Computed values

Compound  Space group  Case  Method  Remark  Result  expt.
B8 BeSe  -  -  RPA@r2SCAN  -  energy difference ΔE with respect to the zincblende phase 559.6 meV atom⁻¹  -
Sr2CaAg3  P4/mmm  -  SevenNet-0 (machine-learned potential)  -  E_form -0.32 eV/atom  -
ZnNiTi4  #123  -  GGA-PBEsol  -  V/N 14.9 A^3/atom  -
PtRu3Sc2  #166  -  HSE  without LO-TO splitting  top zone-centre optical mode 295 cm-1  -
AlGaCaSe2S2  #4  under biaxial strain of +1.6% in the (010) plane, other dimensions fixed  GGA-PBEsol  doubtful  relative permittivity εr (electronic contribution, averaged over directions) 5.641; long-wavelength refractive index n∞ averaged over polarisation directions 2.375  -
MgScRbBr6  #149  -  r²SCAN  doubtful  hole effective mass (harmonic mean over directions) 2.406 mₑ  -
GaAl2Ag3S6  #157  -  r²SCAN  doubtful  conduction-band effective mass 0.42 mₑ  -
Sc2PN  #123  -  GGA-PBEsol  -  DOS near EF (about ±0.2 eV) 0.080 states/eV per atom  -
Zr2InAl  Cmmm  -  HSE  -  calculated bandgap 0.00 eV  -
GaAuScLi  #216  -  mBJ  -  calculated direct band gap 1.212 eV  -
MgHgSe2  R-3m  -  RPA@r2SCAN  -  E_form -0.78 eV/atom  -
InScN2  #65  -  r²SCAN  -  V/N 12.1 A^3/atom  -
W5Ta3  #123  -  r²SCAN  -  intrinsic resistivity at 300 K 5.0 uOhm cm  -
Ca2MnO3  Immm  on the lattice of Ca2CuO3  PBEsol+DMFT  -  max. long-lived d moment (PM state) 4.094 Bohr magnetons; largest instantaneous d-shell moment m_inst 4.201 Bohr magnetons  -
Fr5HF4  #87  -  mBEEF  doubtful  hole effective mass (harmonic mean over directions) 1.674 mₑ  -
CuZn3  #194  -  HSE  -  E_form -0.09 eV/atom  CuZn3 (phase not stated): formation enthalpy -30.1 kJ/mol (298 K)